First-principles data

Q: What does HSE06 + Boltzmann transport with a constant mean free path give for Rh3Te8 [R-3, No. 148] (at the r2SCAN equilibrium geometry) (remark: the same calculation in r2SCAN missed its lab check; without dispersion, so weakly bound layers or chains may lie too far apart; so anisotropic that a polycrystal's value can lie far from the mean)?
A: The apparent carrier concentration from the magnitude of the mean Hall coefficient at 295 K is 0.392 ×10²² cm⁻³ and the Hall mobility μH at 295 K per nanometer of mean free path is 3.99 cm²/(V s).

Q: What does r2SCAN+SOC + Boltzmann transport with a constant mean free path give for RhIn3 [P42/mnm] (r2SCAN structure) (remark: the same calculation in r2SCAN missed its lab check)?
A: The apparent carrier concentration from the magnitude of the mean Hall coefficient at 295 K is 1.87 ×10²² cm⁻³ and the Hall mobility μH at 295 K per nanometer of mean free path is 0.799 cm²/(V s).

Task: estimate the r2SCAN + Boltzmann transport with a constant mean free path result for Zr5CSb3 [P6_3/mcm, No. 193] (at the r2SCAN equilibrium geometry) (remark: this method missed its lab check).
Answer: apparent carrier concentration from the magnitude of the mean Hall coefficient at 295 K 0.883 ×10²² cm⁻³ and Hall mobility μH at 295 K per nanometer of mean free path 2.75 cm²/(V s)

Q: What does r2SCAN+SOC + Boltzmann transport with a constant mean free path give for B2 PtSc (at the r2SCAN equilibrium geometry) (remark: the same calculation in r2SCAN missed its lab check; the lattice has imaginary phonons at 295 K in one or more functionals)?
A: The apparent carrier concentration from the magnitude of the mean Hall coefficient at 295 K is 13.5 ×10²² cm⁻³ and the Hall mobility μH at 295 K per nanometer of mean free path is 0.557 cm²/(V s).

Task: estimate the r2SCAN + Boltzmann transport with a constant mean free path result for LaCoGe3 [I4mm] (r2SCAN structure) (remark: this method missed its lab check; the bands' parts of the mean Hall coefficient nearly cancel, so unequal scattering could change even its sign).
Answer: apparent carrier concentration from the magnitude of the mean Hall coefficient at 295 K 6.61 ×10²² cm⁻³ and Hall mobility μH at 295 K per nanometer of mean free path 0.452 cm²/(V s)

Task: estimate the r2SCAN+SOC + Boltzmann transport with a constant mean free path result for Sc2Rh5GaB2 [P4/mbm] (r2SCAN structure) (remark: the same calculation in r2SCAN missed its lab check; so anisotropic that a polycrystal's value can lie far from the mean).
Answer: apparent carrier concentration from the magnitude of the mean Hall coefficient at 295 K 0.474 ×10²² cm⁻³ and Hall mobility μH at 295 K per nanometer of mean free path 4.48 cm²/(V s)

Task: estimate the r2SCAN + Boltzmann transport with a constant mean free path result for InCu2Y2 [P4/mbm, No. 127] (at the r2SCAN equilibrium geometry) (remark: this method missed its lab check).
Answer: apparent carrier concentration from the magnitude of the mean Hall coefficient at 295 K 4.90 ×10²² cm⁻³ and Hall mobility μH at 295 K per nanometer of mean free path 0.962 cm²/(V s)

Q: What does r2SCAN + Boltzmann transport with a constant mean free path give for orthorhombic Cu2GeSe3 (r²SCAN meta-GGA geometry, axes labelled b, c, a from longest to shortest) (remark: this method missed its lab check; it has a gap, or nearly one, in some functional, so may be no metal; so anisotropic that a polycrystal's value can lie far from the mean)?
A: The apparent carrier concentration from the magnitude of the mean Hall coefficient at 295 K is 0.148 ×10²² cm⁻³ and the Hall mobility μH at 295 K per nanometer of mean free path is 3.57 cm²/(V s).

Q: What does r2SCAN + Boltzmann transport with a constant mean free path give for Pt2Li [Fd-3m, No. 227] (at the r2SCAN equilibrium geometry) (remark: this method missed its lab check)?
A: The apparent carrier concentration from the magnitude of the mean Hall coefficient at 295 K is 3.68 ×10²² cm⁻³ and the Hall mobility μH at 295 K per nanometer of mean free path is 1.35 cm²/(V s).

Q: What does PBEsol + Boltzmann transport with a constant mean free path give for shandite-type Ni3Sn2S2 [R-3m] (r2SCAN structure) (remark: the same calculation in r2SCAN missed its lab check)?
A: The apparent carrier concentration from the magnitude of the mean Hall coefficient at 295 K is 1.88 ×10²² cm⁻³ and the Hall mobility μH at 295 K per nanometer of mean free path is 1.59 cm²/(V s).

Task: estimate the LAK + Boltzmann transport with a constant mean free path result for Heusler GaNbNi2 (at the r2SCAN equilibrium geometry) (remark: the same calculation in r2SCAN missed its lab check; the lattice has imaginary phonons at 295 K in one or more functionals).
Answer: apparent carrier concentration from the magnitude of the mean Hall coefficient at 295 K 2.05 ×10²² cm⁻³ and Hall mobility μH at 295 K per nanometer of mean free path 2.43 cm²/(V s)

Task: estimate the HSE06 + Boltzmann transport with a constant mean free path result for Rh3Se8 [R-3, No. 148] (at the r2SCAN equilibrium geometry) (remark: the same calculation in r2SCAN missed its lab check; so anisotropic that a polycrystal's value can lie far from the mean).
Answer: apparent carrier concentration from the magnitude of the mean Hall coefficient at 295 K 0.391 ×10²² cm⁻³ and Hall mobility μH at 295 K per nanometer of mean free path 4.09 cm²/(V s)

Q: What does LAK + Boltzmann transport with a constant mean free path give for Y5S7 [C2/m, No. 12] (r²SCAN geometry, b < c < a setting) (remark: the same calculation in r2SCAN missed its lab check; so anisotropic that a polycrystal's value can lie far from the mean)?
A: The apparent carrier concentration from the magnitude of the mean Hall coefficient at 295 K is 2.18 ×10²² cm⁻³ and the Hall mobility μH at 295 K per nanometer of mean free path is 0.446 cm²/(V s).

Task: estimate the r2SCAN + Boltzmann transport with a constant mean free path result for PtSrGe [P2_13, No. 198] (at the r2SCAN equilibrium geometry) (remark: this method missed its lab check).
Answer: apparent carrier concentration from the magnitude of the mean Hall coefficient at 295 K 0.557 ×10²² cm⁻³ and Hall mobility μH at 295 K per nanometer of mean free path 2.71 cm²/(V s)

Task: estimate the r2SCAN + Boltzmann transport with a constant mean free path result for LaPdGa6 [P4/mmm] (r2SCAN structure) (remark: this method missed its lab check; so anisotropic that a polycrystal's value can lie far from the mean).
Answer: apparent carrier concentration from the magnitude of the mean Hall coefficient at 295 K 0.956 ×10²² cm⁻³ and Hall mobility μH at 295 K per nanometer of mean free path 3.74 cm²/(V s)

Task: estimate the r2SCAN + Boltzmann transport with a constant mean free path result for rock-salt LuS [Fm-3m] (r2SCAN structure) (remark: this method missed its lab check).
Answer: apparent carrier concentration from the magnitude of the mean Hall coefficient at 295 K 3.29 ×10²² cm⁻³ and Hall mobility μH at 295 K per nanometer of mean free path 2.03 cm²/(V s)

Task: estimate the LAK + Boltzmann transport with a constant mean free path result for Rh3Ti [Pm-3m, No. 221] (at the r2SCAN equilibrium geometry) (remark: the same calculation in r2SCAN missed its lab check).
Answer: apparent carrier concentration from the magnitude of the mean Hall coefficient at 295 K 4.55 ×10²² cm⁻³ and Hall mobility μH at 295 K per nanometer of mean free path 1.89 cm²/(V s)

Q: What does PBEsol + Boltzmann transport with a constant mean free path give for Heusler InZrCu2 (at the r2SCAN equilibrium geometry) (remark: the same calculation in r2SCAN missed its lab check)?
A: The apparent carrier concentration from the magnitude of the mean Hall coefficient at 295 K is 2.75 ×10²² cm⁻³ and the Hall mobility μH at 295 K per nanometer of mean free path is 1.74 cm²/(V s).

Q: What does HSE06 + Boltzmann transport with a constant mean free path give for Ta2Si [I4/mcm] (r2SCAN structure) (remark: the same calculation in r2SCAN missed its lab check)?
A: The apparent carrier concentration from the magnitude of the mean Hall coefficient at 295 K is 5.77 ×10²² cm⁻³ and the Hall mobility μH at 295 K per nanometer of mean free path is 0.655 cm²/(V s).

Task: estimate the r2SCAN + Boltzmann transport with a constant mean free path result for HfRuSb [F-43m] (r2SCAN structure) (remark: this method missed its lab check).
Answer: apparent carrier concentration from the magnitude of the mean Hall coefficient at 295 K 2.87 ×10²² cm⁻³ and Hall mobility μH at 295 K per nanometer of mean free path 2.06 cm²/(V s)

Q: What does r2SCAN + Boltzmann transport with a constant mean free path give for ZrGeTe [P4/nmm] (r2SCAN structure) (remark: this method missed its lab check; so anisotropic that a polycrystal's value can lie far from the mean)?
A: The apparent carrier concentration from the magnitude of the mean Hall coefficient at 295 K is 0.491 ×10²² cm⁻³ and the Hall mobility μH at 295 K per nanometer of mean free path is 4.06 cm²/(V s).

Q: What does r2SCAN+SOC + Boltzmann transport with a constant mean free path give for PdBaAs2 [Cmcm, No. 63] (crystal structure from r2SCAN, cell edges c, a, b in order of increasing length) (remark: the same calculation in r2SCAN missed its lab check; may not be converged; so anisotropic that a polycrystal's value can lie far from the mean)?
A: The apparent carrier concentration from the magnitude of the mean Hall coefficient at 295 K is 1.87 ×10²² cm⁻³ and the Hall mobility μH at 295 K per nanometer of mean free path is 1.38 cm²/(V s).

Task: estimate the r2SCAN+SOC + Boltzmann transport with a constant mean free path result for Al2PtHf6 [P-62m, No. 189] (at the r2SCAN equilibrium geometry) (remark: the same calculation in r2SCAN missed its lab check; so anisotropic that a polycrystal's value can lie far from the mean).
Answer: apparent carrier concentration from the magnitude of the mean Hall coefficient at 295 K 1.31 ×10²² cm⁻³ and Hall mobility μH at 295 K per nanometer of mean free path 3.28 cm²/(V s)

Q: What does LAK + Boltzmann transport with a constant mean free path give for In2Zr [I4_1/amd, No. 141] (at the r2SCAN equilibrium geometry) (remark: the same calculation in r2SCAN missed its lab check)?
A: The apparent carrier concentration from the magnitude of the mean Hall coefficient at 295 K is 1.65 ×10²² cm⁻³ and the Hall mobility μH at 295 K per nanometer of mean free path is 1.50 cm²/(V s).

Task: estimate the r2SCAN+SOC + Boltzmann transport with a constant mean free path result for Rh2LiGe [Fm-3m, No. 225] (at the r2SCAN equilibrium geometry) (remark: the same calculation in r2SCAN missed its lab check).
Answer: apparent carrier concentration from the magnitude of the mean Hall coefficient at 295 K 2.08 ×10²² cm⁻³ and Hall mobility μH at 295 K per nanometer of mean free path 2.71 cm²/(V s)

Task: estimate the HSE06 + Boltzmann transport with a constant mean free path result for Ga4Cr [Im-3m, No. 229] (at the r2SCAN equilibrium geometry) (remark: the same calculation in r2SCAN missed its lab check; its Fermi surface is small, so slight doping could change this greatly; the mean Hall coefficient's sign depends on the scattering that is assumed; may not be converged).
Answer: apparent carrier concentration from the magnitude of the mean Hall coefficient at 295 K 0.0602 ×10²² cm⁻³ and Hall mobility μH at 295 K per nanometer of mean free path 6.31 cm²/(V s)

Q: What does r2SCAN + Boltzmann transport with a constant mean free path give for YIr3 [R-3m] (r2SCAN structure) (remark: this method missed its lab check; the bands' parts of the mean Hall coefficient nearly cancel, so unequal scattering could change even its sign)?
A: The apparent carrier concentration from the magnitude of the mean Hall coefficient at 295 K is 7.68 ×10²² cm⁻³ and the Hall mobility μH at 295 K per nanometer of mean free path is 0.563 cm²/(V s).

Task: estimate the PBEsol + Boltzmann transport with a constant mean free path result for α-ThSi2-type LaSi2 (at the r2SCAN equilibrium geometry) (remark: the same calculation in r2SCAN missed its lab check).
Answer: apparent carrier concentration from the magnitude of the mean Hall coefficient at 295 K 4.33 ×10²² cm⁻³ and Hall mobility μH at 295 K per nanometer of mean free path 1.04 cm²/(V s)

Q: What does r2SCAN + Boltzmann transport with a constant mean free path give for primitive tetragonal Rh4LuB4 (at the r2SCAN equilibrium geometry) (remark: this method missed its lab check)?
A: The apparent carrier concentration from the magnitude of the mean Hall coefficient at 295 K is 5.02 ×10²² cm⁻³ and the Hall mobility μH at 295 K per nanometer of mean free path is 0.909 cm²/(V s).

Q: What does LAK + Boltzmann transport with a constant mean free path give for Lu2Ni3Si5 [Ibam] (r2SCAN structure, axes c < a < b) (remark: the same calculation in r2SCAN missed its lab check)?
A: The apparent carrier concentration from the magnitude of the mean Hall coefficient at 295 K is 0.732 ×10²² cm⁻³ and the Hall mobility μH at 295 K per nanometer of mean free path is 3.69 cm²/(V s).

Q: What does PBEsol + Boltzmann transport with a constant mean free path give for tetragonal Ni2BaP4 (at the r2SCAN equilibrium geometry) (remark: the same calculation in r2SCAN missed its lab check)?
A: The apparent carrier concentration from the magnitude of the mean Hall coefficient at 295 K is 1.55 ×10²² cm⁻³ and the Hall mobility μH at 295 K per nanometer of mean free path is 2.19 cm²/(V s).

Q: What does HSE06 + Boltzmann transport with a constant mean free path give for Pt5Ba [P6/mmm, No. 191] (at the r2SCAN equilibrium geometry) (remark: the same calculation in r2SCAN missed its lab check; the mean Hall coefficient's sign depends on the scattering that is assumed; may not be converged)?
A: The apparent carrier concentration from the magnitude of the mean Hall coefficient at 295 K is 23.3 ×10²² cm⁻³ and the Hall mobility μH at 295 K per nanometer of mean free path is 0.191 cm²/(V s).